Co$_{9}$Cu$_{5}$ (space group P3m1) by PET-OMat-S (machine-learned potential) → lowest zone-centre optic mode frequency (negative when imaginary) 27.01 1/cm
NiPtSi (space group F-43m) by DFT (PBEsol) → volume 14.2 A^3/atom
BiCo$_{2}$P (space group P-6m2) by DFT (LDA) → E$_{f}$ -0.09 eV/atom
AlN$_{5}$Sc$_{2}$Y$_{2}$ (space group R3m), +0.75% isotropic strain within the (0001) plane by DFT (PBEsol) → volume 12.0 A^3/atom
S$_{2}$Se$_{2}$TaW, free-standing 2D crystal, biaxial strain ε$_{∥}$ = +1% by PW91 → DOS near E$_{F}$ (about ±0.2 eV) 0.440 states/eV per atom
IInMgSe$_{2}$ (space group P2/m) by DFT (PBEsol) → volume 28.3 A^3/atom
MgS$_{3}$Si, free-standing 2D crystal by DFT (LDA) (remark: doubtful) → E$_{vac}$ − E$_{F}$ 4.91 eV
Co$_{6}$NiPt (space group P-6m2), +0.8% axial strain in the [0001] direction by DFT (PBEsol) → volume 11.1 A^3/atom
MgZnO2 (space group P-4m2), at 5 GPa by HSEsol → computed band gap 3.72 eV [measured: Mg0.5Zn0.5O (alloy): band gap = 4.5 eV (film, metastable solid solution)]
CoNi$_{3}$Si$_{8}$ (space group R-3m), -2% axial strain in the [100] direction by DFT (LDA) → unit-cell edge length a 3.722 Å, unit cell dimension c 37.06 Å, crystal density 5.079 g/cm³, nearest-neighbor distance averaged over all atoms 2.278 Å, distance from silicon to the closest atom in its first coordination shell 2.254 Å, longest Si bond length in the first coordination shell 2.656 Å
CN$_{2}$Nb$_{6}$ (space group P-31m), ordered, space group P-31m, 33% unlike pairs by WC (remark: doubtful: it includes the strain energy of another functional's geometry) → ΔE vs. P312 order 5.831 meV/atom
Ge$_{2}$Ir$_{3}$Ni$_{5}$Si$_{6}$ (space group Pm), +1% isotropic strain within the (001) plane by DFT (PBE) → DOS near E$_{F}$ (about ±0.4 eV) 0.310 states/eV per atom, energy relative to the unstrained structure 2.138 meV/atom, half-trace of the in-plane stress tensor (compression negative) 2.507 GPa